We ran HISS on the (100) face of Cs2CuAuI6 (I4/mmm) (16.1 Å thick) and found that its valence band maximum below the vacuum level is 6.76 eV. We ran TPSS on a sheet of WMoSTe3 (P21/m) (2 layers) and found that its valence band maximum below the vacuum level is 4.38 eV. We ran r²SCAN on the (110) face of BaTa2O6 (C2/m) (14.3 Å thick) and found that its valence band maximum below the vacuum level is 6.86 eV. When the (11-20) surface of InGa4NAs4 (R3m) (3.9 Å film) is calculated with HSE06, the valence band maximum below the vacuum level is 5.80 eV. When the (010) face of InGa4AlSb6 (Cm) (13.1 Å thick) is calculated with r²SCAN+D4, the valence band maximum below the vacuum level is 4.92 eV. When the (010) face of BeZnS2 (Pmn2_1) (14.5 Å thick) is calculated with TASK, the valence band maximum below the vacuum level is 6.25 eV. We ran SG4 on the (100) face of SrCuSF (P4/nmm) (9.7 Å thick) and found that its valence band maximum below the vacuum level is 3.71 eV. When a nanosheet of MgPSe3 (R-3) (number of layers: 2) is calculated with HSEsol, the valence band maximum below the vacuum level is 6.61 eV. We ran HSE06 on the (010) face of CuHg2InSe4 (Cm) (4.2 Å thick) and found that its valence band maximum below the vacuum level is 5.88 eV. When the (10-10) face of MgO (P6_3mc) (11.3 Å thick) is calculated with BLYP, the valence band maximum below the vacuum level is 4.67 eV. In experiments on MgO (Fm-3m), the ionisation energy is 6.7 eV (MIES). We ran mBEEF on the (100) face of In2GaPSb2 (I-4m2) (6.6 Å thick) and found that its valence band maximum below the vacuum level is 4.90 eV. We ran HSE06 on the (001) surface of CdGeO3 (C2/c) (10.5 Å film) and found that its valence band maximum below the vacuum level is 7.45 eV. We ran r²SCAN on the (110) face of ordered Ba0.5Sr0.5Te (P4/mmm) (6.8 Å thick) and found that its valence band maximum below the vacuum level is 4.59 eV. We ran HSE06 on S at the Te position (S_Te) (3-fold site) in a sheet of Sb2Te3 (1 in every 36 substituted) (remark: doubtful) and found that its valence band maximum below the vacuum level is 5.36 eV. When the (100) surface of Sr2Ca2Bi2S (I4/mmm) (5.2 Å film) is calculated with HSE12, the valence band maximum below the vacuum level is 3.75 eV. We ran HSE06 on the (100) face of Mg2MnSe3 (Imm2) (8.4 Å thick) (remark: not the ground state) and found that its valence band maximum below the vacuum level is 6.36 eV. We ran r²SCAN+D3(BJ) on a nanosheet of InSe2 (C2/m) (number of layers: 3) and found that its valence band maximum below the vacuum level is 5.85 eV. We ran rVV10 on a nanosheet of GaCl (C2/m) (number of layers: 3) and found that its valence band maximum below the vacuum level is 4.99 eV. We ran HSE06 on the (100) face of ScCuOS (P4/nmm) (12.6 Å thick) and found that its valence band maximum below the vacuum level is 4.91 eV. We ran HSE06 on a nanosheet of SnPtSe4 (C2/m) (1 ML) and found that its valence band maximum below the vacuum level is 6.05 eV. When a nanosheet of Pt3TeS2Se3 is calculated with WC (remark: doubtful), the valence band maximum below the vacuum level is 5.37 eV. We ran HSE06 on the (100) face of RbNbAsO5Cl (P4/nmm) (13.4 Å thick) and found that its valence band maximum below the vacuum level is 8.48 eV. When a sheet of As4S3Te3 (Cm) (2 layers) is calculated with HSE06@PBE (remark: doubtful), the valence band maximum below the vacuum level is 6.07 eV. When the (100) face of SrMoO4 (Cmcm) (3.8 Å thick) is calculated with HSE06, the valence band maximum below the vacuum level is 8.26 eV. We ran HSE06 on Te at the S position (Te_S) (site 3 of 7) in a sheet of ordered WS1.4Se0.6 (1 in every 14 substituted) (remark: doubtful) and found that its valence band maximum below the vacuum level is 5.76 eV. We ran TPSS on a sheet of PtSe2 and found that its valence band maximum below the vacuum level is 5.70 eV. We ran LDA on a (010) slab of PbS2 (thickness of about 10 Å, with substitution of the outermost Pb by Sn) and found that its valence band maximum below the vacuum level is 4.63 eV. When the (11-20) face of LaYCu2O4 (P-3m1) (7.3 Å thick) is calculated with HSE06, the valence band maximum below the vacuum level is 4.79 eV. When a sheet of HfZr4Se10 (C2/m) (2 layers) is calculated with r²SCAN+D3(BJ), the valence band maximum below the vacuum level is 5.94 eV. When the (100) face of PbCd4Te5 (Imm2) (4.6 Å thick) is calculated with r²SCAN, the valence band maximum below the vacuum level is 5.68 eV. We ran r²SCAN+rVV10 on the (11-20) face of KNaCd2Sb2 (P-3m1) (9.6 Å thick) and found that its valence band maximum below the vacuum level is 3.94 eV. When the (100) surface of InMnF3 (Ama2) (8.1 Å film) is calculated with PBEsol (remark: not the ground state), the valence band maximum below the vacuum level is 5.01 eV.